Computed values

SrS3O10 [P1, no. 1] / r2SCAN meta-GGA / optical dielectric constant: 2.33
2H-LiNbSe2 / r2SCAN meta-GGA / optical dielectric constant: 12.74 / wavenumber of the lowest optical phonon at the Γ point: 46 cm^-1 / wavenumber of the highest vibrational mode at the Brillouin zone center with TO–LO splitting: 396 cm^-1
Hg2Zn3(CN)4Cl2 [C222, no. 21] / r2SCAN meta-GGA / optical dielectric constant: 2.40
NaTlBa2Te4 [I-42m, no. 121] / r2SCAN meta-GGA / optical dielectric constant: 8.38
NaMgCoH6 [F-43m, no. 216] / r2SCAN meta-GGA / optical dielectric constant: 4.03 / wavenumber of the lowest optical phonon at the Γ point: 155 cm^-1 / wavenumber of the highest vibrational mode at the Brillouin zone center with TO–LO splitting: 2077 cm^-1
SrAg2Br4 [I422, no. 97] / r2SCAN meta-GGA / optical dielectric constant: 4.01
CdClF [P4/nmm, no. 129] / r2SCAN meta-GGA / optical dielectric constant: 3.57 / wavenumber of the lowest optical phonon at the Γ point: 68 cm^-1 / wavenumber of the highest vibrational mode at the Brillouin zone center with TO–LO splitting: 421 cm^-1 / mean wavenumber of the polar vibrational modes: 74 cm^-1
Li2HgSeI2 [Cmc2_1, no. 36] / r2SCAN meta-GGA / optical dielectric constant: 4.13
SnSi [P63mc] / HSE06+D3 / optical dielectric constant: 12.67 / wavenumber of the lowest optical phonon at the Γ point: 50 cm^-1 / wavenumber of the highest vibrational mode at the Brillouin zone center with TO–LO splitting: 371 cm^-1
TlIF [C2/m, no. 12] / r2SCAN meta-GGA / optical dielectric constant: 4.37
Li2CaMgCl6 [C2/c, no. 15] / r2SCAN meta-GGA / optical dielectric constant: 2.60 / wavenumber of the lowest optical phonon at the Γ point: 55 cm^-1 / wavenumber of the highest vibrational mode at the Brillouin zone center with TO–LO splitting: 428 cm^-1
NaLiB2C2N2H6 [P-3m1, no. 164] / HSE06 hybrid DFT / optical dielectric constant: 2.38 / wavenumber of the lowest optical phonon at the Γ point: -373 cm^-1 / wavenumber of the highest vibrational mode at the Brillouin zone center with TO–LO splitting: 2536 cm^-1
RbTlAl2Te4 [I422, no. 97] / r2SCAN meta-GGA / optical dielectric constant: 7.39
BaHgO2 [P6_3/mmc, no. 194] / HSE06 hybrid DFT / optical dielectric constant: 3.27 / wavenumber of the lowest optical phonon at the Γ point: 13 cm^-1 / wavenumber of the highest vibrational mode at the Brillouin zone center with TO–LO splitting: 727 cm^-1
SbAsO4 [P2_1/m, no. 11] / r2SCAN meta-GGA / optical dielectric constant: 3.87
InHfF7 [Amm2, no. 38] / r2SCAN meta-GGA / optical dielectric constant: 2.12 / wavenumber of the lowest optical phonon at the Γ point: 27 cm^-1 / wavenumber of the highest vibrational mode at the Brillouin zone center with TO–LO splitting: 623 cm^-1